Compound & Symmetry & Case & Functional & Remark & Result \\
\hline
wurtzite OZn & - & complex of a Sn atom occupying a Zn lattice site and a Zn vacancy & DFT (r2SCAN) & - & transition level ε(+/0) measured from the VBM -0.02 eV \\
Bi2Ti4O11 & C2/m & (110) surface, ending in Bi over O, from the bulk band edges & DFT (r2SCAN) & - & ionization potential 6.3 eV \\
Sc2Nb3Ge4 & Pnma & (010) surface, ending in Ge over Sc & DFT (r2SCAN) & - & work function Φ 4.8 eV \\
(0001) rhombohedral Ge₅Rh₉Y₄ surface & R3̄m, no. 166 & top layer a half layer of Ge, then Y & DFT (r2SCAN) & - & work function Φ 3.1 eV \\
Sr2MgReO6 & C2/m & (20-1) surface, ending in half a plane of Mg over SrO2 & DFT (r2SCAN) & - & surface energy σ 1.4 J/m² \\
orthorhombic Ba₂BiInS₅ & Cmc2₁, no. 36 & Sn atom occupying a Bi lattice site, Δμ at the growth limit of lowest defect ΔHf & r²SCAN+rVV10 with HSE06 band edges & further charges may be stable & charge-state +1 formation energy (EF at the VB maximum) -0.91 eV; charge-state 0 formation energy (EF at the VB maximum) 0.49 eV; charge-state -1 formation energy (EF at the VB maximum) 1.77 eV \\
(010) monoclinic Cs₂O₇U₂ surface & C2/m, no. 12 & top layer Cs2O7U2, then Cs2O7U2, from the bulk band edges & hybrid DFT (HSE06) & - & electron affinity χ 1.9 eV \\
(010) orthorhombic In₂Ir surface & Fddd, no. 70 & top layer In, then Ir₂In₂ & DFT (r2SCAN) & - & surface energy σ 1.0 J/m² \\
(001) tetragonal GeIn₄Sb₂Te surface & I4̄2m, no. 121 & top layer a half layer of Sb, then 2 In, from the bulk band edges & hybrid DFT (HSE06) & - & ionization potential 4.9 eV \\
dolomite-type B₂BaO₆Ti & R3̄, no. 148 & interstitial Ti & r²SCAN with HSE06 band edges & further charges may be stable; The perfect crystal gains by a distortion that a defect or a carrier set off in another calculation, so it is probably unstable at 0 K, and these numbers are for the undistorted form & free-to-bound emission linewidth at 300 K (hole capture in charge state +3) 0.73 eV \\
cubic B₆O₁₃Zn₄ & I4̄3m, no. 217 & Al atom occupying a Zn lattice site, Δμ at the growth limit of lowest defect ΔHf & r²SCAN with HSE06 band edges & - & formation energy (EF = Eg/2) -0.38 eV \\
monoclinic GaInO₄Zn & P2/m, no. 10 & complex of Zn on the Ga site and a Ga vacancy, long-range-ordered alloy & hybrid DFT (HSE06) & the host may rearrange around Zn_Ga–v_Ga(+2); Zn_Ga–v_Ga(+2) has rearranged away from the named sites; the host may rearrange around v_Ga(0); v_Ga can rearrange into a lower defect & binding energy (Zn_{Ga} (q = +1) + V_{Ga} (q = 0) + h⁺ -> (Zn_{Ga}-V_{Ga}) (q = +2), isolated defects minus complex) 1.82 eV \\